First-principles data

Cd2MgSe2Te [Cm] was studied in r²SCAN, where its D_calc equals 4.928 g cm⁻³, its average nearest-neighbor distance ⟨d_NN⟩ equals 2.644 Å, its unit-cell parameter a equals 14.57 Å, its b-axis length equals 4.407 Å, its unit-cell edge length c equals 6.186 Å and its conventional unit cell angle β equals 114.9 deg.

TaSn2ScO6 [Amm2] was studied in r²SCAN, where its D_calc equals 6.711 g cm⁻³, its average nearest-neighbor distance ⟨d_NN⟩ equals 1.987 Å, its unit-cell parameter a equals 7.992 Å, its b-axis length equals 5.861 Å, its unit-cell edge length c equals 5.909 Å and its mean distance d_avg of the 3 nearest atoms from the Sn site equals 2.241 Å.

Within GGA-PBEsol, TaS [P6_3/mmc] is found to have a D_calc of 11.83 g cm⁻³, an average nearest-neighbor distance ⟨d_NN⟩ of 2.496 Å, a unit-cell parameter a of 3.220 Å, a unit-cell edge length c of 6.660 Å and a mean distance d_avg of the 6 nearest atoms from the Ta site of 2.496 Å. In the lab, TaS (phase not stated) shows a density of 9.2 g/cm³.

In2MgBa [Fm-3m] was studied in r²SCAN, where its D_calc equals 5.436 g cm⁻³, its average nearest-neighbor distance ⟨d_NN⟩ equals 3.386 Å, its unit-cell parameter a equals 7.819 Å and its mean distance d_avg of the 8 nearest atoms from the Ba site equals 3.386 Å.

Within r2SCAN+D3(BJ), Al2In2Te3S3 [Cm] is found to have a D_calc of 4.543 g cm⁻³, an average nearest-neighbor distance ⟨d_NN⟩ of 2.471 Å, a unit-cell parameter a of 13.76 Å, a b-axis length of 3.915 Å, a unit-cell edge length c of 10.48 Å and a conventional unit cell angle β of 99.21 deg.

ordered NaCl0.75Br0.25 [Pm-3m] was studied in r²SCAN, where its D_calc equals 2.491 g cm⁻³, its average nearest-neighbor distance ⟨d_NN⟩ equals 2.851 Å, its unit-cell parameter a equals 5.702 Å and its average bond length from Na to its 6 closest atoms equals 2.851 Å.

Zn5CdTe6 [P3m1] was studied in r²SCAN, where its D_calc equals 5.623 g cm⁻³, its average nearest-neighbor distance ⟨d_NN⟩ equals 2.664 Å, its unit-cell parameter a equals 4.358 Å, its unit-cell edge length c equals 21.64 Å and its mean distance d_avg of the 4 nearest atoms from the Te site equals 2.682 Å.

Within HSE, IrNaSSe [R3m] is found to have a D_calc of 5.898 g cm⁻³, an average nearest-neighbor distance ⟨d_NN⟩ of 2.478 Å, a unit-cell parameter a of 3.710 Å, a unit-cell edge length c of 23.12 Å and an average distance from the Na site to its first coordination shell of 2.600 Å.

ZnBeSi2SbP3 [P1] was studied in GGA-PBEsol, where its D_calc equals 3.713 g cm⁻³, its average nearest-neighbor distance ⟨d_NN⟩ equals 2.249 Å, its unit-cell parameter a equals 5.373 Å, its b-axis length equals 5.399 Å, its unit-cell edge length c equals 6.503 Å and its average bond length from P to its 4 closest atoms equals 2.273 Å.

Cd2HgZnSe2S2 [Pmm2] was studied in HSE, where its D_calc equals 5.744 g cm⁻³, its average nearest-neighbor distance ⟨d_NN⟩ equals 2.496 Å, its unit-cell parameter a equals 4.152 Å, its b-axis length equals 8.380 Å, its unit-cell edge length c equals 5.924 Å and its average bond length from Se to its 4 closest atoms equals 2.599 Å.

In6N2PAs3 [P3m1] was studied in r²SCAN, where its D_calc equals 5.756 g cm⁻³, its average nearest-neighbor distance ⟨d_NN⟩ equals 2.402 Å, its unit-cell parameter a equals 4.029 Å, its unit-cell edge length c equals 19.96 Å and its average distance from the In site to its first coordination shell equals 2.487 Å.

HfMgGeO5 [Cmc2_1] was studied in r²SCAN, where its D_calc equals 6.177 g cm⁻³, its average nearest-neighbor distance ⟨d_NN⟩ equals 1.914 Å, its unit-cell parameter a equals 3.817 Å, its b-axis length equals 10.00 Å, its unit-cell edge length c equals 10.01 Å and its average bond length from Ge to its 6 closest atoms equals 1.933 Å.

Within r²SCAN, chalcopyrite BeSiN2 is found to have a D_calc of 3.242 g cm⁻³, an average nearest-neighbor distance ⟨d_NN⟩ of 1.749 Å, a unit-cell parameter a of 4.054 Å, a unit-cell edge length c of 8.120 Å and a mean distance d_avg of the 4 nearest atoms from the N site of 1.756 Å. Measurements on BeSiN2 (wurtzite, P63mc) find a density of 3.24 g/cm³ (X-ray density).

Within r²SCAN, SnCa2SrO [P4/mmm] is found to have a D_calc of 4.178 g cm⁻³, an average nearest-neighbor distance ⟨d_NN⟩ of 2.660 Å, an average bond length from Ca to its 2 closest atoms of 2.442 Å and an average bond length from Sr to its 2 closest atoms of 2.519 Å.

SnIn2S [I-42d] was studied in r²SCAN, where its D_calc equals 5.083 g cm⁻³, its average nearest-neighbor distance ⟨d_NN⟩ equals 2.695 Å, its unit-cell parameter a equals 6.235 Å, its unit-cell edge length c equals 12.79 Å and its average bond length from S to its 4 closest atoms equals 2.665 Å.

Within r²SCAN, ordered Hf0.5Zr0.5O2 [P2_1/m] is found to have a D_calc of 7.939 g cm⁻³, an average nearest-neighbor distance ⟨d_NN⟩ of 2.062 Å, a unit-cell parameter a of 5.836 Å, a b-axis length of 3.469 Å, a unit-cell edge length c of 7.338 Å and a conventional unit cell angle β of 110.0 deg.

YHS2 [Pmn2_1] was studied in HSE06+D3, where its D_calc equals 2.922 g cm⁻³, its average nearest-neighbor distance ⟨d_NN⟩ equals 2.018 Å, its unit-cell parameter a equals 4.033 Å, its b-axis length equals 8.114 Å, its unit-cell edge length c equals 5.349 Å and its average nearest-neighbor distance for sulfur atoms equals 2.018 Å.

Within r²SCAN, Al2CuMo [P4/mmm] is found to have a D_calc of 6.353 g cm⁻³, an average nearest-neighbor distance ⟨d_NN⟩ of 2.655 Å, a unit-cell parameter a of 3.991 Å, a unit-cell edge length c of 3.503 Å and a mean distance d_avg of the 12 nearest atoms from the Mo site of 2.711 Å.

NbS2 [C2/m] was studied in r2SCAN+D3(BJ), where its D_calc equals 4.509 g cm⁻³, its average nearest-neighbor distance ⟨d_NN⟩ equals 2.472 Å, its unit-cell parameter a equals 5.841 Å, its b-axis length equals 3.368 Å, its unit-cell edge length c equals 5.879 Å and its conventional unit cell angle β equals 90.07 deg. Experimentally, NbS2 (rhombohedral, R3m) has a density of 4.4 g/cm³ (298 K).

Within r²SCAN, CdSr2Sb2 [Cmc2_1] is found to have a D_calc of 5.173 g cm⁻³, an average nearest-neighbor distance ⟨d_NN⟩ of 3.070 Å, a unit-cell parameter a of 4.770 Å, a b-axis length of 17.95 Å, a unit-cell edge length c of 7.965 Å and a mean distance d_avg of the 4 nearest atoms from the Cd site of 2.946 Å.

SnPdPt [C2/m] was studied in r²SCAN, where its D_calc equals 13.58 g cm⁻³, its average nearest-neighbor distance ⟨d_NN⟩ equals 2.734 Å, its unit-cell parameter a equals 9.522 Å, its b-axis length equals 3.973 Å, its unit-cell edge length c equals 5.584 Å and its conventional unit cell angle β equals 103.3 deg.

Within r²SCAN, PdNbGe [I4/mmm] is found to have a D_calc of 9.403 g cm⁻³, an average nearest-neighbor distance ⟨d_NN⟩ of 2.598 Å, a unit-cell parameter a of 3.772 Å, a unit-cell edge length c of 13.50 Å and a mean distance d_avg of the 12 nearest atoms from the Pd site of 2.762 Å.

BiInK2IBr5 [P1] was studied in HSE, where its D_calc equals 3.737 g cm⁻³, its average nearest-neighbor distance ⟨d_NN⟩ equals 3.014 Å, its unit-cell parameter a equals 8.042 Å, its b-axis length equals 8.186 Å, its unit-cell edge length c equals 8.470 Å and its average bond length from Br to its 4 closest atoms equals 3.230 Å.

Within GGA-PBEsol, Al4PAs2Sb [R3m] is found to have a D_calc of 3.585 g cm⁻³, an average nearest-neighbor distance ⟨d_NN⟩ of 2.454 Å, a unit-cell parameter a of 4.062 Å, a unit-cell edge length c of 39.92 Å and a mean distance d_avg of the 4 nearest atoms from the Al site of 2.493 Å.